amorphous phase of InGaZnO₄ (270 K/ps quench), Ga atom (with a share of the trapped electrons; neighbours O at 1.84, 1.91 and 1.95 Å; nearest metal Ga at 2.46 Å; 3.04 Å from the defect) at interstitial H (charge -1; as a hydroxyl; nearest metals Zn at 2.6 Å, In at 2.6 Å, In at 2.7 Å, Ga at 3.0 Å and In at 3.4 Å)
functional: HSE06 ΔSCF on r2SCAN geometries
remark: not checked against measurements; a learned potential made the glass; metals trap two of the electrons, and in HSE06 such forms are almost never as stable as charge +1; without the cell's charged background, about 0.2 eV higher per unit of positive charge
core-level Ga 2p binding-energy shift (relative to its element's mean in the defect-free film): -0.28 eV